DFT results

GeInSbSe$_4$ [I$\bar{4}$m2] by DFT (PBEsol) → heat of formation -0.24 eV atom⁻¹